Relaxed structures from a DFT study of an ordered alloy with O on 1 of 8 N sites in AlN (P63mc); wurtzite structure, neutral Al8N7O cell of symmetry Cm, in shear on (10-10) along [-12-10]

They can include metastable forms, forms that only their symmetry keeps from distorting, and reference structures, such as a clean host or a free molecule. Many lattices were held, and may come from another functional.

The crystal with its guest (8 Al, 7 N and 1 O atoms), relaxed in PBEsol with its shear strain held at 17.5% and its other strains free:
16
Lattice="0.0252 4.9879 0 -2.1034 -0.0153 5.5403 3.9934 -0.0153 5.5403" pbc="T T T"
Al 0.271 2.482 1.87
N 0.256 4.388 1.89
N 0.727 1.892 3.647
Al 0.696 4.969 3.671
Al -0.789 2.476 4.588
Al 2.287 2.487 4.631
N -0.794 4.378 4.652
N 2.253 4.393 4.659
O -0.347 1.815 6.417
N 2.722 1.883 6.404
Al -0.351 4.874 6.436
Al 2.691 4.963 6.439
Al 1.283 2.471 7.444
N 1.209 4.37 7.431
N 1.659 1.87 9.193
Al 1.639 4.957 9.211

The crystal with its guest (8 Al, 7 N and 1 O atoms), relaxed in PBEsol with its shear strain held at 21% and its other strains free:
16
Lattice="0.0335 4.9576 0 -1.8895 -0.0211 5.5821 4.1573 -0.0211 5.5821" pbc="T T T"
Al 0.325 2.46 1.897
N 0.314 4.364 1.917
N 0.873 1.878 3.66
Al 0.842 4.927 3.691
Al -0.628 2.452 4.629
Al 2.429 2.459 4.673
N -0.632 4.35 4.705
N 2.389 4.363 4.71
N 2.947 1.868 6.437
O -0.105 1.81 6.452
Al -0.099 4.842 6.474
Al 2.917 4.919 6.477
Al 1.53 2.445 7.512
N 1.449 4.342 7.5
N 1.998 1.851 9.245
Al 1.972 4.91 9.272

The crystal with its guest (8 Al, 7 N and 1 O atoms), relaxed in PBEsol with its shear strain held at 24.5% and its other strains free:
16
Lattice="0.0402 4.9226 0 -1.6712 -0.0251 5.6174 4.317 -0.0251 5.6174" pbc="T T T"
Al 0.371 2.433 1.927
N 0.366 4.336 1.947
N 1.022 1.868 3.668
Al 0.99 4.881 3.702
Al -0.464 2.425 4.673
Al 2.57 2.433 4.709
N -0.469 4.323 4.756
N 2.522 4.335 4.756
O 0.14 1.799 6.482
N 3.17 1.855 6.458
Al 0.154 4.802 6.504
Al 3.142 4.87 6.504
Al 1.77 2.416 7.569
N 1.686 4.313 7.562
N 2.341 1.839 9.281
Al 2.308 4.862 9.317

The crystal with its guest (8 Al, 7 N and 1 O atoms), relaxed in PBEsol with its shear strain held at 28% and its other strains free:
16
Lattice="0.0344 4.8823 0 -1.4492 -0.0296 5.6451 4.4729 -0.0296 5.6451" pbc="T T T"
Al 0.394 2.4 1.972
N 0.392 4.307 1.986
N 1.171 1.859 3.675
Al 1.131 4.829 3.714
Al -0.301 2.392 4.726
Al 2.715 2.403 4.729
N -0.314 4.292 4.81
N 2.651 4.304 4.789
O 0.378 1.788 6.516
N 3.385 1.844 6.46
Al 0.387 4.752 6.531
Al 3.35 4.816 6.512
Al 1.99 2.379 7.604
N 1.906 4.279 7.611
N 2.693 1.827 9.285
Al 2.646 4.804 9.338

The crystal with its guest (8 Al, 7 N and 1 O atoms), relaxed in PBEsol with its shear strain held at 22.54% and its other strains free:
16
Lattice="0.0365 4.9424 0 -1.7939 -0.0236 5.5984 4.228 -0.0236 5.5984" pbc="T T T"
Al 0.345 2.448 1.91
N 0.336 4.352 1.93
N 0.938 1.873 3.664
Al 0.907 4.906 3.697
Al -0.556 2.439 4.648
Al 2.492 2.447 4.689
N -0.56 4.337 4.729
N 2.448 4.35 4.73
N 3.046 1.862 6.447
O 0.002 1.805 6.466
Al 0.012 4.824 6.488
Al 3.016 4.897 6.49
Al 1.636 2.431 7.538
N 1.553 4.329 7.528
N 2.149 1.844 9.263
Al 2.12 4.888 9.294

The crystal with its guest (Al8N7O), relaxed in RPBE with the lattice free:
{"group": "Cm", "cell": {"a": 10.92, "b": 6.304, "c": 5.122, "beta": 90.0}, "sites": [["Al", "2a", 0.164, 0.5, 0.502], ["Al", "2a", 0.1661, 0, 0.5075], ["Al", "2a", 0.3328, 0.5, 0.9676], ["Al", "2a", 0.3332, 0, 0.004], ["Al", "4b", 0.0826, 0.2507, 0.0039], ["Al", "4b", 0.4172, 0.2469, 0.502], ["N", "2a", 0.1639, 0.5, 0.879], ["N", "2a", 0.1661, 0, 0.8854], ["N", "2a", 0.332, 0, 0.3818], ["N", "4b", 0.0832, 0.2487, 0.3818], ["N", "4b", 0.4172, 0.2468, 0.8791], ["O", "2a", 0.3327, 0.5, 0.3475]]}

The crystal with its guest (8 Al, 7 N and 1 O atoms), relaxed in RPBE with its shear strain held at 1.4% and its other strains free:
16
Lattice="0.0029 5.1219 0 -3.0746 0 5.4614 3.2281 0 5.4614" pbc="T T T"
Al 0.009 2.57 1.826
N 0.003 4.502 1.829
Al 0.051 0.02 3.634
N 0.068 1.955 3.641
Al -1.514 2.571 4.524
Al 1.639 2.6 4.548
N -1.514 4.503 4.524
N 1.637 4.535 4.548
Al 1.67 0.02 6.373
O -1.48 1.78 6.367
N 1.675 1.956 6.358
Al -1.479 4.956 6.368
Al 0.125 2.573 7.292
N 0.121 4.503 7.29
Al 0.136 0.021 9.096
N 0.129 1.956 9.103

The crystal with its guest (8 Al, 7 N and 1 O atoms), relaxed in RPBE with its shear strain held at 3.5% and its other strains free:
16
Lattice="0.0067 5.1204 0 -2.9576 -0.0002 5.4665 3.3404 -0.0002 5.4665" pbc="T T T"
Al 0.049 2.567 1.825
N 0.035 4.5 1.832
Al 0.13 0.018 3.637
N 0.154 1.955 3.641
Al -1.422 2.57 4.528
N -1.425 4.501 4.53
Al 1.731 2.598 4.552
N 1.725 4.534 4.554
Al 1.806 0.02 6.378
O -1.338 1.779 6.371
N 1.819 1.955 6.363
Al -1.336 4.955 6.373
Al 0.28 2.573 7.304
N 0.268 4.503 7.299
Al 0.33 0.021 9.104
N 0.33 1.955 9.111

The crystal with its guest (8 Al, 7 N and 1 O atoms), relaxed in RPBE with its shear strain held at 7% and its other strains free:
16
Lattice="0.0116 5.115 0 -2.7578 0.0004 5.4848 3.5227 0.0004 5.4848" pbc="T T T"
Al 0.115 2.563 1.828
N 0.089 4.497 1.844
Al 0.263 0.017 3.648
N 0.298 1.953 3.646
Al -1.268 2.565 4.542
Al 1.881 2.595 4.569
N -1.274 4.495 4.553
N 1.867 4.529 4.576
Al 2.03 0.02 6.398
O -1.096 1.782 6.383
N 2.057 1.955 6.379
Al -1.097 4.954 6.392
Al 0.538 2.572 7.338
N 0.51 4.5 7.33
Al 0.654 0.021 9.134
N 0.666 1.953 9.138

The crystal with its guest (8 Al, 7 N and 1 O atoms), relaxed in RPBE with its shear strain held at 10.5% and its other strains free:
16
Lattice="0.1334 5.1072 0 -2.566 0.0822 5.5126 3.7132 0.0822 5.5126" pbc="T T T"
Al 0.264 2.562 1.835
N 0.26 4.491 1.867
N 0.502 1.965 3.654
Al 0.545 5.138 3.669
Al -1.047 2.588 4.548
Al 2.095 2.658 4.604
N -1.002 4.503 4.594
N 2.139 4.595 4.627
O -1.065 1.782 6.232
Al 2.277 0.15 6.436
N 2.34 2.081 6.426
Al -0.749 5.026 6.418
Al 0.892 2.785 7.428
N 0.888 4.715 7.4
Al 0.991 0.179 9.203
N 1.065 2.103 9.198

The crystal with its guest (8 Al, 7 N and 1 O atoms), relaxed in RPBE with its shear strain held at 8.75% and its other strains free:
16
Lattice="0.1246 5.1106 0 -2.6672 0.0793 5.4983 3.6233 0.0793 5.4983" pbc="T T T"
Al 0.227 2.564 1.832
N 0.227 4.493 1.857
N 0.425 1.964 3.652
Al 0.468 5.14 3.662
Al -1.129 2.589 4.54
Al 2.016 2.658 4.586
N -1.085 4.505 4.579
N 2.063 4.595 4.608
O -1.174 1.786 6.232
Al 2.166 0.148 6.419
N 2.22 2.079 6.411
Al -0.876 5.025 6.405
Al 0.755 2.78 7.399
N 0.763 4.71 7.375
Al 0.829 0.174 9.18
N 0.893 2.099 9.175

The crystal with its guest (8 Al, 7 N and 1 O atoms), relaxed in RPBE with its shear strain held at 7.88% and its other strains free:
16
Lattice="0.0155 5.1131 0 -2.707 0.0023 5.491 3.568 0.0023 5.491" pbc="T T T"
Al 0.133 2.562 1.829
N 0.105 4.495 1.848
N 0.336 1.953 3.647
Al 0.297 0.017 3.652
Al -1.227 2.565 4.546
Al 1.92 2.595 4.576
N -1.233 4.494 4.56
N 1.905 4.529 4.584
Al 2.086 0.022 6.405
O -1.04 1.784 6.383
N 2.117 1.957 6.385
Al -1.033 4.955 6.398
Al 0.605 2.576 7.349
N 0.574 4.504 7.341
Al 0.735 0.024 9.144
N 0.751 1.955 9.147

The crystal with its guest (8 Al, 7 N and 1 O atoms), relaxed in RPBE with its shear strain held at 7.44% and its other strains free:
16
Lattice="0.0122 5.1142 0 -2.7323 0.0006 5.4878 3.5452 0.0006 5.4878" pbc="T T T"
Al 0.123 2.563 1.829
N 0.095 4.496 1.846
Al 0.28 0.016 3.65
N 0.316 1.953 3.647
Al -1.248 2.565 4.544
Al 1.9 2.594 4.572
N -1.255 4.494 4.556
N 1.885 4.529 4.58
Al 2.058 0.02 6.401
O -1.066 1.783 6.384
N 2.087 1.955 6.382
Al -1.066 4.954 6.395
Al 0.57 2.573 7.343
N 0.541 4.5 7.335
Al 0.695 0.021 9.139
N 0.708 1.953 9.142

The crystal with its guest (8 Al, 7 N and 1 O atoms), relaxed in RPBE with its shear strain held at 5.25% and its other strains free:
16
Lattice="0.0094 5.1183 0 -2.8585 0.0004 5.4738 3.4323 0.0004 5.4738" pbc="T T T"
Al 0.082 2.566 1.825
N 0.062 4.499 1.837
Al 0.197 0.018 3.641
N 0.226 1.954 3.643
Al -1.345 2.568 4.533
N -1.35 4.499 4.539
Al 1.807 2.597 4.559
N 1.796 4.532 4.563
Al 1.918 0.02 6.386
O -1.218 1.781 6.375
N 1.939 1.955 6.369
Al -1.217 4.955 6.38
Al 0.409 2.574 7.318
N 0.389 4.503 7.312
Al 0.492 0.022 9.116
N 0.498 1.955 9.122

The crystal with its guest (8 Al, 7 N and 1 O atoms), relaxed in RPBE with its shear strain held at 6.56% and its other strains free:
16
Lattice="0.0113 5.116 0 -2.7834 0.001 5.4814 3.5003 0.001 5.4814" pbc="T T T"
Al 0.107 2.564 1.827
N 0.082 4.497 1.842
Al 0.246 0.017 3.646
N 0.281 1.954 3.645
Al -1.287 2.567 4.539
N -1.293 4.497 4.549
Al 1.863 2.596 4.566
N 1.849 4.531 4.572
Al 2.002 0.021 6.394
O -1.127 1.783 6.379
N 2.028 1.956 6.376
Al -1.127 4.955 6.388
Al 0.506 2.574 7.332
N 0.48 4.502 7.324
Al 0.613 0.022 9.128
N 0.624 1.954 9.133

The crystal with its guest (8 Al, 7 N and 1 O atoms), relaxed in RPBE with its shear strain held at 6.12% and its other strains free:
16
Lattice="0.027 5.1172 0 -2.8089 0.0151 5.479 3.4778 0.0151 5.479" pbc="T T T"
Al 0.109 2.566 1.83
N 0.092 4.499 1.841
Al 0.231 0.019 3.646
N 0.271 1.955 3.645
Al -1.295 2.571 4.535
N -1.295 4.498 4.549
Al 1.851 2.609 4.563
N 1.849 4.544 4.572
Al 1.977 0.044 6.393
O -1.181 1.792 6.353
N 2.004 1.979 6.376
Al -1.141 4.969 6.386
Al 0.48 2.608 7.329
N 0.47 4.54 7.324
Al 0.575 0.049 9.128
N 0.59 1.981 9.132

The crystal with its guest (8 Al, 7 N and 1 O atoms, net moment 0.9 μB), relaxed in RPBE with its shear strain held at 10.06% and its other strains free:
16
Lattice="0.1677 5.1044 0 -2.5953 0.1026 5.5098 3.6944 0.1026 5.5098" pbc="T T T"
Al 0.288 2.564 1.83
N 0.286 4.493 1.863
N 0.501 1.968 3.656
Al 0.568 5.139 3.669
Al -1.052 2.595 4.538
Al 2.101 2.671 4.606
N -0.986 4.507 4.593
N 2.159 4.609 4.627
O -1.146 1.772 6.19
Al 2.254 0.185 6.435
N 2.321 2.114 6.435
Al -0.746 5.041 6.417
Al 0.881 2.841 7.436
N 0.899 4.774 7.401
Al 0.951 0.217 9.206
N 1.041 2.137 9.197

The crystal with its guest (8 Al, 7 N and 1 O atoms, net moment 0.9 μB), relaxed in RPBE with its shear strain held at 13.56% and its other strains free:
16
Lattice="0.1784 5.0947 0 -2.3869 0.1034 5.5454 3.8681 0.1034 5.5454" pbc="T T T"
Al 0.363 2.558 1.839
N 0.347 4.486 1.883
N 0.651 1.963 3.661
Al 0.715 5.126 3.686
Al -0.889 2.588 4.557
Al 2.249 2.665 4.648
N -0.823 4.496 4.629
N 2.301 4.602 4.674
O -0.909 1.767 6.203
Al -0.498 5.035 6.447
Al 2.472 0.187 6.477
N 2.553 2.113 6.471
Al 1.144 2.841 7.504
N 1.144 4.772 7.464
Al 1.273 0.217 9.265
N 1.38 2.135 9.255

The crystal with its guest (8 Al, 7 N and 1 O atoms, net moment 0.9 μB), relaxed in RPBE with its shear strain held at 11.81% and its other strains free:
16
Lattice="0.1709 5.0994 0 -2.492 0.1017 5.5263 3.7822 0.1017 5.5263" pbc="T T T"
Al 0.324 2.56 1.833
N 0.313 4.489 1.872
N 0.575 1.964 3.658
Al 0.64 5.131 3.676
Al -0.971 2.59 4.547
Al 2.175 2.667 4.626
N -0.906 4.499 4.61
N 2.229 4.605 4.648
O -1.03 1.767 6.194
Al -0.624 5.037 6.431
Al 2.364 0.184 6.455
N 2.436 2.113 6.452
N 1.019 4.773 7.431
Al 1.01 2.839 7.469
Al 1.113 0.215 9.234
N 1.21 2.134 9.225

The crystal with its guest (8 Al, 7 N and 1 O atoms, net moment 0.9 μB), relaxed in RPBE with its shear strain held at 17.06% and its other strains free:
16
Lattice="0.1892 5.0836 0 -2.1747 0.1028 5.5834 4.0382 0.1028 5.5834" pbc="T T T"
Al 0.441 2.55 1.848
N 0.407 4.477 1.904
N 0.801 1.958 3.666
Al 0.861 5.112 3.701
Al -0.725 2.58 4.579
Al 2.397 2.658 4.697
N -0.659 4.483 4.669
N 2.439 4.595 4.726
O -0.667 1.759 6.218
Al 2.689 0.186 6.524
N 2.782 2.11 6.51
Al -0.245 5.022 6.478
N 1.388 4.768 7.535
Al 1.405 2.837 7.575
Al 1.594 0.215 9.328
N 1.717 2.13 9.314

The crystal with its guest (8 Al, 7 N and 1 O atoms, net moment 0.9 μB), relaxed in RPBE with its shear strain held at 20.56% and its other strains free:
16
Lattice="0.198 5.0706 0 -1.9579 0.1049 5.6214 4.2036 0.1049 5.6214" pbc="T T T"
Al 0.518 2.543 1.855
N 0.466 4.468 1.924
N 0.951 1.954 3.665
Al 1.005 5.098 3.711
Al -0.559 2.573 4.601
Al 2.539 2.654 4.75
N -0.496 4.473 4.707
N 2.569 4.59 4.783
O -0.416 1.752 6.233
N 3.007 2.108 6.547
Al 0.013 5.007 6.506
Al 2.903 0.188 6.573
Al 1.665 2.835 7.645
N 1.63 4.765 7.614
Al 1.914 0.217 9.394
N 2.051 2.131 9.372

The crystal with its guest (8 Al, 7 N and 1 O atoms, net moment 0.9 μB), relaxed in RPBE with its shear strain held at 27.56% and its other strains free:
16
Lattice="0.2295 5.0358 0 -1.5053 0.1195 5.6867 4.5153 0.1195 5.6867" pbc="T T T"
Al 0.676 2.52 1.827
N 0.623 4.44 1.918
N 1.265 1.958 3.605
Al 1.327 5.065 3.663
Al -0.202 2.566 4.612
N -0.147 4.457 4.726
Al 2.802 2.656 4.901
N 2.797 4.599 4.951
O 0.13 1.738 6.22
Al 0.592 4.95 6.482
N 3.449 2.112 6.644
Al 3.322 0.201 6.702
Al 2.171 2.842 7.807
N 2.114 4.769 7.819
Al 2.541 0.247 9.548
N 2.696 2.156 9.498
